Calculations on an O atom (bonded to 1 In and 2 Zn at 1.82 to 2.14 Å) in amorphous InGaZnO4 of low density (5.53 g/cm³) (defect-free, quenched sample 2) with r2SCAN with semicore states (remark: such values missed their lab check; a learned potential made the glass) yield a nuclear quadrupole coupling constant C_Q of ¹⁷O of 4.49 MHz.